Calculated properties

1. Ti2PtNiSi2 (Pmn21), (010) biaxial strain, ε = +1.5%: rev-vdW-DF2 calculated band-gap energy 0.00 eV